{"compound": "rhombohedral Al₄Co₃ (11-20)", "space_group": "R3m", "system": "4.1 Å thick layer", "method": "DFT-HSE06", "remark": "doubtful", "work function [eV]": 4.25}
{"compound": "Ni₂Pt", "system": "thin film exposing the (001) face, thickness: approx. 11 Å", "method": "PBEsol+DMFT", "largest lasting moment of a d shell in the paramagnet [μB]": 0.613, "largest instantaneous moment of a d shell [μB]": 1.066, "mass enhancement of the quasiparticles": 2.235}
{"compound": "trigonal CuAg₂", "space_group": "P3m1", "system": "Cd_Ag (site 3 of 6), substitution level 1/24", "method": "DFT-HSE06", "substitution energy [eV]": -0.25}
{"compound": "Cu3Au-type SnNi₃", "system": "Cr_Sn, substitution level 1/8", "method": "HISS", "density of states within about 0.4 eV of the Fermi level [states/eV per atom]": 0.472, "largest spin moment on one atom [μB]": 3.453}
{"compound": "Pd6AlSn2", "space_group": "P-62m", "method": "SG4", "remark": "doubtful: it includes the strain energy of another functional's geometry", "formation energy [eV per atom]": -0.66}
{"compound": "triclinic ordered Ta₁.₆Nb₀.₄C", "space_group": "P-1", "system": "Mn_Ta (site 1 of 4), substitution level 1/16", "method": "HISS", "density of states within about 0.4 eV of the Fermi level [states/eV per atom]": 0.202, "spin polarisation near the Fermi level [%]": 16.53, "net spin moment of the cell [μB]": 3.513, "largest spin moment on one atom [μB]": 3.819}
{"compound": "Pt3Al", "space_group": "Pm-3m", "method": "DFT-PBEsol", "Poisson's ratio (Hill average)": 0.315, "longitudinal speed of sound in a polycrystal [km/s]": 4.761, "transverse speed of sound in a polycrystal [km/s]": 2.477, "elastic Debye temperature [K]": 338.1}
{"compound": "cubic Ag₃AsO₄", "space_group": "P-43n", "system": "Ta_As, substitution level 1/4", "method": "DFT-PBEsol", "substitution energy [eV]": -4.26}
{"compound": "rhombohedral AlFeLa₂O₆", "space_group": "R-3", "method": "MS2", "remark": "not the ground state", "largest spin moment on one atom [μB]": 0.828}
{"compound": "Ge6STe5", "space_group": "Pm", "method": "vdW-DF-cx", "theoretical widest gap near the Fermi level [eV]": 0.214, "theoretical gap between filled and empty levels [eV]": 0.214}
{"compound": "monoclinic Cu₃Co (010)", "space_group": "C2/m", "system": "4.9 Å thick layer", "method": "DFT-PBEsol", "magnetic moment [μB per atom]": 0.40}
{"compound": "monazite-type CaSeO₄", "system": "F_O (site 4 of 4), substitution level 1/16", "method": "DFT-HSE06", "theoretical widest gap near the Fermi level [eV]": 3.000, "theoretical gap between filled and empty levels [eV]": 2.176, "net spin moment of the cell [μB]": 1, "largest spin moment on one atom [μB]": 0.252}
{"compound": "monoclinic Sc₆BSe₅", "space_group": "C2/m", "system": "P_Se (site 3 of 3), substitution level 1/15", "method": "DFT-r2SCAN", "substitution energy [eV]": 0.36}
{"compound": "monoclinic NbAlO₄", "space_group": "C2/c", "method": "HSEsol", "theoretical smallest direct gap [eV]": 4.449, "hole mass (harmonic mean over directions) [m_e]": 1.048}
{"compound": "tetragonal Pb₂AcNaS₄ (100)", "space_group": "I4/mmm", "system": "11.8 Å thick layer", "method": "PET-OMat-S (machine-learned potential)", "surface energy [J/m²]": 0.24}
{"compound": "tetrataenite (NiFe)", "system": "(110) surface, 10.5 Å thick layer", "method": "DFT (LDA)", "work function [eV]": 4.96}
{"compound": "orthorhombic SrS₃ (010)", "space_group": "Aea2", "system": "4.0 Å thick layer", "method": "HISS", "theoretical smallest direct gap [eV]": 3.079}
{"compound": "monoclinic AgAuS₄", "space_group": "P2/c", "system": "Se_S (site 1 of 2), substitution level 1/16", "method": "optB88-vdW", "remark": "doubtful: it includes the strain energy of another functional's geometry", "substitution energy [eV]": 0.20}
{"compound": "rhombohedral FeBiO₃", "system": "Au_Bi, substitution level 1/8", "method": "DFT-PBEsol", "substitution energy [eV]": 4.04}
{"compound": "cubic AgAt (110)", "space_group": "F-43m", "system": "11.7 Å thick layer", "method": "WC", "remark": "doubtful: the cells may differ in a second way, such as a distortion that only some of them made, so their differences needn't come from the stated change", "ionization energy [eV]": 5.52}
{"compound": "tetragonal PtCuCaGe₂ (100)", "space_group": "I-4m2", "system": "8.4 Å thick layer", "method": "HSE12+SOC", "theoretical band gap [eV]": 0.00}
{"compound": "hexagonal Zn₃Pt₂Sc", "space_group": "P6/mmm", "system": "Zn_Pt⁰, simulation box of 36 atoms", "method": "DFT-r2SCAN", "mean outward shift of the defect site's first shell of neighbours [Å]": 0.053, "largest shift of a host atom [Å]": 0.200}
{"compound": "wolframite-type MoNiO₄", "space_group": "P2/c", "system": "Au_Mo, substitution level 1/4", "method": "DFT-r2SCAN", "remark": "not the ground state", "lattice constant a [Å]": 4.513, "lattice constant b [Å]": 5.597, "lattice constant c [Å]": 4.929, "mean distance from the doped site to its 6 nearest neighbours [Å]": 2.018, "change in volume per atom [%]": -1.073}
{"compound": "trigonal In₂Cu₃ (0001)", "space_group": "P-3m1", "system": "21.5 Å thick layer", "method": "DFT-r2SCAN", "surface energy [J/m²]": 1.08}